First-principles data

Compound & Symmetry & Method & Site moments (Ru) [μB] & Site moments (O) [μB] \\
\hline
RuNaO2 & C2/m & DFT (r2SCAN) & 0.65 & 0.08 \\